DFT results

formula & symmetry & system & theory & remark & result \\
\hline
adlayer of NH2 on the Si-terminated (011) surface of MnP-type RhSi (lattice parameters b < a < c) & - & supercell area of 1.58 nm² & optB88-vdW//rev-vdW-DF2 & not checked against measurements; the surface itself rearranges; may be far too high, as forms that rebuild the surface were set aside & mean formation energy per adsorbate (13.9 per nm², against NH3(g) and H2(g)) -0.15 eV \\
adsorbate-free Cu(111) & - & F atom (bonded to C; one of 3 alike) of intact adsorbed CF3, adsorbed at an areal density of 1.14/nm² & r²SCAN ΔSCF on r²SCAN+rVV10 geometries & its lab check passed, but had no case like this & core-level F 1s binding energy (from the Fermi level, calibrated to one measured line) 685.86 eV \\
clean RuAl(110) & - & surface Ru atom (bonded to 6 Al and 4 Ru, and to 2 C of the adsorbate; 0.1 Å above the adsorbate-free surface's top heavy atom) beside intact adsorbed acetylacetone (enol), adsorbed at an areal density of 1.00/nm² & r²SCAN on r²SCAN+rVV10 geometries & - & Bader charge of Ru (ground state) -1.33 e; Bader charge of Ru (with the core hole, counting its charge) -1.29 e \\
an isolated pair of neutral Cr and Os atoms & - & lowest electronic state found, relative to the separate atoms & scalar-relativistic MP2 & not checked against measurements & interaction energy (0.9 Å apart) 216.6 eV \\
gas-phase reaction Al(iBu)3 + NH3 → Al(iBu)2(NH2) + isobutane & - & - & ωB97M(2)//PBE0-D3(BJ) & not checked against measurements & reaction enthalpy at 298 K -103.0 kJ/mol \\
the product complex of the gas-phase ligand exchange WOCl4 + AlH(CH3)2 → WH(O)Cl3 + Al(CH3)2Cl & - & singlet & r²SCAN-D4//ωB97X-D3(BJ) & not checked against measurements & enthalpy at 298 K relative to the separated reactants -152.2 kJ/mol \\
amorphous InGaZnO4 (cooled at 270 K/ps) & - & O atom (bonded to 2 In, 1 Ga and 1 Zn; 3.43 Å from the defect) at an O vacancy (charge +2; the missing O was bonded to 3 In and 1 Ga; nearest metals In at 2.0 Å, In at 2.2 Å, Ga at 2.8 Å, In at 2.8 Å and In at 3.5 Å) & HSE06 on r²SCAN geometries & such values missed their lab check; a learned potential made the glass; the structure isn't a minimum in HSE06; includes a lasting rearrangement of the glass & quadrupole coupling C_Q of ¹⁷O 4.09 MHz \\
amorphous In-Ga-Zn oxide (In:Ga:Zn = 5:1:3) & - & Zn atom (bonded to 4 O at 1.90 to 2.06 Å), defect-free, quenched sample 3 & LAK on r²SCAN geometries & such values missed their lab check; a learned potential made the glass & quadrupole coupling C_Q of ⁶⁷Zn 27.7 MHz \\
hydroxylated monoclinic ZrO2(-111) surface (4.5 bridging OH/nm²) & - & C atom (bonded to O and 2 C, and to O of the surface) of intact adsorbed hexafluoroacetylacetone (enol), adsorbed at an areal density of 0.75/nm² & HSE06 ΔSCF on r²SCAN+rVV10 geometries & not checked against measurements; at best metastable, as a reacted form is lower; a bond of the surface opens & core-level C 1s binding-energy shift (relative to C bonded to O and 2 C in gaseous Hhfac, 1.31, 1.36 and 1.52 Å from its heavy neighbours) -0.80 eV \\
the gas-phase dissociative electron attachment e⁻ + MoCl3(NEtMe) → MoCl3⁻ + NEtMe & - & - & r²SCAN-D4//ωB97X-D3(BJ) & not checked against measurements & thermochemical threshold energy at 0 K 0.57 eV \\
gaseous OsH⁻ & - & triplet, anion of: osmium monohydride & B2GP-PLYP-D3(BJ)//ωB97X-D3(BJ) & a ground state's spin is unsure; spin-contaminated & electronic energy of the quintet relative to the triplet 0.09 eV \\
pristine monoclinic HfO2(-111) & - & surface O atom (bonded to 3 Hf; 2.5 Å below the surface's top heavy atom; one of 3 alike) & r²SCAN ΔSCF on r²SCAN+rVV10 geometries & its lab check passed, but had no case like this & core-level O 1s binding energy (from the vacuum level, calibrated to one measured line) 535.28 eV; core-level O 1s binding-energy shift (relative to the substrate's own line) -0.21 eV; initial-state part of the O 1s shift (relative to the substrate's own line) -0.30 eV; final-state (screening) part of the O 1s shift (relative to the substrate's own line) 0.09 eV \\
free pair of neutral nitrogen and lanthanum atoms & - & unrestricted formalism, lowest electronic state obtained & scalar-relativistic r²SCAN & spin-contaminated, so the true ground state's may differ & net number of unpaired spins (0.45 Å apart) 0.00 \\
bond scission of adsorbed CFO that gives CO* and F* on iridium (211) & - & - & harmonic transition-state theory on r²SCAN+rVV10//rev-vdW-DF2 & the same calculation in rev-vdW-DF2 missed its lab check on barriers; the saddle is mainly another motion than the bond's breaking & log10 of the forward rate constant in s⁻¹ (200 °C) 6.9; log10 of the forward rate constant in s⁻¹ (300 °C) 8.0; log10 of the forward rate constant in s⁻¹ (400 °C) 8.8; log10 of the backward rate constant in s⁻¹ (300 °C, per site at unit coverages) -3.2 \\
am-In2O3 & - & In atom (bonded to 6 O; 3.75 Å from the defect) at an O vacancy (charge 0; the missing O was bonded to 3 In; nearest metals In at 1.5 Å, In at 2.0 Å, In at 2.3 Å, In at 3.4 Å and In at 3.6 Å) & LAK on r²SCAN geometries & such values missed their lab check, which had only other elements; a learned potential made the glass; it may ionize in a larger cell & quadrupole coupling C_Q of ¹¹⁵In 319 MHz \\
solid Sn(C10H22Se2)Cl4 (C10H22Se2 has SMILES CCCC[Se]CC[Se]CCCC) & - & molecular solid crystallizing in C2/c, primitive cell containing 2 formula units & r²SCAN-D4//rev-vdW-DF2 & the same calculation in rev-vdW-DF2 missed its lab check on differences between like compounds; melting and decomposition are ignored; this method overstates metal-organics' vapor pressures, on average over tenfold & log10 of the vapor pressure in Pa (25 °C) -10.1; log10 of the vapor pressure in Pa (250 °C) 2.2; log10 of the vapor pressure in Pa (300 °C) 3.5; log10 of the vapor pressure in Pa (350 °C) 4.7; sublimation temperature at a vapor pressure of 1 Torr 522 K \\
Ru2Si & Pnma, orthorhombic & interstitial Si, Si–Ru split dumbbell centred on a Ru lattice site, aligned close to ⟨001⟩ & RPBE + dilute-defect thermodynamics with r²SCAN vibrations & not checked against measurements & log10 of the equilibrium concentration per lattice site at 400 °C (stoichiometric crystal) -19.2; log10 of the equilibrium concentration per lattice site at 400 °C (0.2 at.% excess Ru) -22.1; log10 of the equilibrium concentration per lattice site at 400 °C (0.2 at.% excess Si) -16.3 \\
SF6 on W(110) bearing a (2×1) half layer of O at threefold sites & - & molecularly adsorbed at 0.88 per nm² & r²SCAN+rVV10 & not checked against measurements; at best metastable, as a reacted form is lower in r2SCAN+rVV10 & adsorption energy (negative if bound) -0.32 eV \\
gas-phase silylation Ir(EtCp)(cod) + SiH4 → Ir(SiH3)(cod) + EtCpH & - & EtCpH: 1-ethylcyclopentadiene, cod: 1,5-cyclooctadiene & ωB97M-V//ωB97X-D3(BJ) & - & Eckart tunneling factor at the highest transition state (100 °C) 1; Eckart tunneling factor at the highest transition state (200 °C) 1; Eckart tunneling factor at the highest transition state (300 °C) 1; Eckart tunneling factor at the highest transition state (400 °C) 1 \\
amorphous In-Ga-Zn oxide (In:Ga:Zn = 4:1:1) & - & O atom (bonded to 3 In; 3.66 Å from the defect) at interstitial H (charge -1; as a hydroxyl; nearest metals Ga at 2.3 Å, In at 2.4 Å, In at 2.6 Å, Zn at 2.7 Å and In at 2.7 Å) & HSE06 on r²SCAN geometries & such values missed their lab check; a learned potential made the glass; metals trap two of the electrons, and in HSE06 such forms are almost never as stable as charge +1 & quadrupole coupling C_Q of ¹⁷O 5.50 MHz \\
gaseous Ir(hfac)(cod) & - & name: (1,5-cyclooctadiene)(hexafluoroacetylacetonato)iridium & B2GP-PLYP-D3(BJ)//ωB97X-D3(BJ) & not checked against measurements & vertical ionization energy 7.82 eV; adiabatic ionization energy 7.69 eV; vertical electron affinity 1.17 eV; adiabatic electron affinity 1.65 eV; anion vertical detachment energy 1.90 eV \\
α-quartz SiO2 & P3221 & B on Si's site next to P on Si's site, charge -1, spin 1/2, about C1 symmetry, nucleus: O with 1 P at 1.61 Å and 1 Si at 1.62 Å, 1.61 Å from the atom with the most spin, the lower in isotropic coupling's size of 2 such & HSE & this charge is never the stable one & principal ¹⁷O hyperfine value (smallest in size) -16.4 MHz; principal ¹⁷O hyperfine value (middle in size) -16.8 MHz; principal ¹⁷O hyperfine value (largest in size) -26.6 MHz; core-polarization part of the isotropic ¹⁷O hyperfine coupling 1.95 MHz \\
NiAl(110) with 1.1 Br per nm² on the terrace & - & etch step *AlBr + *Br → AlBr2(g) (the Al is an adatom, and takes Br from the terrace), 0.92 nm² supercell & r²SCAN+rVV10 & not checked against measurements; a higher saddle may lie on the way & activation barrier 0.18 eV; reverse barrier (from the adsorbed products) 0.29 eV \\
Cl on O's site in amorphous Ga-Zn oxide (Ga:Zn = 1:1) & - & at an O site originally bonded to Ga at 1.84 Å, Ga at 1.86 Å, Zn at 1.94 Å & r²SCAN & a learned potential made the glass; not checked against measurements; one site in one model; includes a lasting rearrangement of the glass & transition level below conduction band (+1/-1) -0.46 eV \\